Simulation summary

Crystal, Case, Theory, Remark, Work function Φ of the uncoated substrate [eV]
pristine (111) facet of Cu, "ordered monolayer of the thiol C12H26S (R-SH → RS* + ½ H2, R = dodecyl), 4.55 molecules/nm², 1 per cell", optB88-vdW on rev-vdW-DF2 geometries, not checked against measurements; noisy by about 0.05 eV, 5.09